DFT results

Compound, Space group, System, Theory, Remark, Total spin population on the In atoms [electrons], Total spin population on the O atoms [electrons], Total spin population on the P atoms [electrons]
zinc-blende InP, F-43m, "O on P's site next to a vacancy of In, charge -1, spin 1/2, about Cs symmetry", DD-PBE0 on HSE06 geometries, -, 0.05, 0.00, 0.95
c-In2O3, -, "P_O, spin-1/2 center with charge +2 and roughly C1 symmetry", PBEsol on HSE06 geometries, this charge is never the stable one, 0.09, 0.38, 0.53